Calculated properties

- a-InGaZnO₄ (low density, 5.24 g/cc), Zn atom (bonded to 4 O; 3.09 Å from the defect) at an O vacancy holding one H (charge -1; as H on metal; the missing O was bonded to 2 Ga and 1 Zn; nearest metals Ga at 1.8 Å, Ga at 1.9 Å, Zn at 2.4 Å, Zn at 3.1 Å and Zn at 3.3 Å): r²SCAN (remark: such values missed their lab check; a learned potential made the glass; metals trap two of the electrons, and in HSE06 such forms are almost never as stable as charge +1) C_Q (e²qQ/h) of ⁶⁷Zn 28.1 MHz, EFG tensor asymmetry 0.13